First-principles data

Within GGA-PBEsol, Cd substituting for In in Ni3In in Pm-3m (1 in 8) is found to have a DOS within ~0.4 eV of E_F of 1.183 states/eV per atom, a near-E_F spin polarization of -28.40 %, a total spin magnetic moment of the cell of 5.889 μ_B and a largest atomic spin magnetic moment of 0.267 μ_B.

A germanium dopant on an indium site (Ge_{In}) in Au2In in Cmc21, no. 36 (site fraction 1/12) was studied in r²SCAN, where its DOS within ~0.4 eV of E_F equals 0.253 states/eV per atom.

Within revTPSS, a boron dopant on a carbon site (B_{C}) in Ta2Mo2CN in P-3m1, no. 164 (site fraction 1/4) is found to have a DOS within ~0.4 eV of E_F of 0.549 states/eV per atom.

Within TM, Pt2Ni2GeSi in P4mm, no. 99 is found to have a DOS within ~0.4 eV of E_F of 0.201 states/eV per atom.